Within a learned potential, on slabs that it relaxed and DFT didn't, hexagonal B2O3 (space group P-6) is found to have an average surface energy of the equilibrium crystal shape from slabs relaxed with a machine-learned potential rather than DFT of 0.63 J m-2, a surface area share of the dominant form in the equilibrium morphology (slabs relaxed by ML potential, not DFT) of 73 %, a Wulff shape flatness (MLIP-relaxed slabs, no DFT relaxation) of 1, an elongation of the Wulff polyhedron based on surface slabs relaxed by a machine-learned force field instead of DFT of 3.27 and an ECS sphericity from MLFF-relaxed slabs without DFT relaxation of 0.79. Within r2SCAN+rVV10, triclinic lithium molybdenum selenide (LiMoSe2) (space group P-1) is found to have a modulus of elasticity in shear of 47 GPa and an elastic modulus (E) of 117 GPa. orthorhombic LiLaH2O (space group Pnma) was studied in r2SCAN, where its D_calc equals 5.18 g/cc and its E_coh equals 4.19 eV per atom. Within r2SCAN, orthorhombic MgB2C2 (space group Pbcn) is found to have an E_f of -0.2 eV per atom. Within r2SCAN+rVV10, tetragonal thallium aluminum arsenide (TlAlAs2) (space group P-4m2) is found to have a modulus of elasticity in shear of 31 GPa and an elastic modulus (E) of 80 GPa. Within r2SCAN, orthorhombic CaYSc2Si2S2 (space group Pmmn) is found to have a magnetic moment per atom of 0.0 Bohr magnetons per atom. Experimentally, CaTa2O6 (phase not stated) has a band gap of 4.0 eV. Within HSE06, tetragonal calcium tantalum oxide (CaTa2O6) (space group P42/mnm) is found to have a computed VBM–CBM gap of 4.2 eV. The (411) surface of MnGa4 (space group Im-3m) was studied in r2SCAN, where its vacuum work function equals 4.2 eV. Within r2SCAN, α-ThSi2-type LaGe2 is found to have an E_f of -0.7 eV per atom. Within r2SCAN, rhombohedral Mg2Al6B2C5 (space group R-3c) is found to have an E_f of 0.0 eV per atom. cubic Ca7Si2As2 (space group Fd-3m) was studied in r2SCAN+rVV10, where its mean atomic volume equals 31 Å^3/atom. A (11-20) slab of rhombohedral Li3Ti3Ta5Co8Si8 (space group R3m) (spin polarisation off) was studied in r2SCAN, where its vacuum work function equals 3.6 eV.